ordered In₀.₆Al₀.₄P₀.₆Sb₀.₄ in Cm; GGA-PBEsol; calculated highest occupied to lowest unoccupied eigenvalue gap: 0.000 eV
Ta3Al2C in P4132, Si substituting for Al, 1 in 8; r2SCAN meta-GGA; calculated highest occupied to lowest unoccupied eigenvalue gap: 0.000 eV
ordered In₀.₅Ga₀.₅P₀.₅As₀.₅ in P222₁, Se_As defect, 1 in 8; vdW-DF2; calculated highest occupied to lowest unoccupied eigenvalue gap: 0.000 eV
S₂TeZn₃ in P6₃mc, Sb_Te defect, 1 in 6; HSE06 hybrid DFT; calculated highest occupied to lowest unoccupied eigenvalue gap: 0.000 eV
monoclinic indium germanate, Cr_Ge defect, 1 in 8; HSE06 hybrid DFT; calculated highest occupied to lowest unoccupied eigenvalue gap: 2.945 eV; net spin magnetic moment per cell: 2 μ_B; highest spin magnetic moment among all atomic sites: 1.687 μ_B
Cd₆SSe₂Te₃ in Cm, Sb_Te defect (site 2 of 3), 11.1% Sb; GGA-PBEsol; calculated highest occupied to lowest unoccupied eigenvalue gap: 0.000 eV
Fe₄Si₃Ti in P4/mmm, Sb_Si defect (site 3 of 3), 1 in 12; r2SCAN meta-GGA; calculated highest occupied to lowest unoccupied eigenvalue gap: 0.000 eV
Pb2CdS3 in P-3m1, neutral Pb vacancy, 24-atom cell; r2SCAN meta-GGA (remark: doubtful: the k-points may have missed a band edge, or a crossing of bands); calculated highest occupied to lowest unoccupied eigenvalue gap: 0.141 eV
O₅PVZn in C2/c; SCAN+rVV10; calculated highest occupied to lowest unoccupied eigenvalue gap: 0.778 eV
KNaPdSe2 in Cmc21, Ag substituting for Pd, 1 in 6; PBE0; calculated highest occupied to lowest unoccupied eigenvalue gap: 1.469 eV; net spin magnetic moment per cell: 1 μ_B; highest spin magnetic moment among all atomic sites: 0.187 μ_B
Ge₅Si in R32, neutral V_Si defect, 48-atom cell; DFT-LDA; calculated highest occupied to lowest unoccupied eigenvalue gap: 0.000 eV
Ba₃OSn in Imma; DFT-LDA; calculated highest occupied to lowest unoccupied eigenvalue gap: 0.000 eV